Computed values

At the HSE06 level, K at the Ge position (KGe) in rutile germanium dioxide shows a r_min(K–O), charge state q = -3 of 2.18 Å and a K displacement from the ideal lattice site, charge state -3 of 0.29 Å.